Simulation summary

When acetylacetone (enol) adsorbed on Si(111), with one H on each top Si atom (coverage 0.87 per nm², reacted: C5H9O2 (with H from the surface, on Si)) is calculated with RPBE-D3//r2SCAN+rVV10 (remark: not checked against measurements; other products may be lower), the reactive adsorption energy from the gas (negative if exothermic) is -0.85 eV.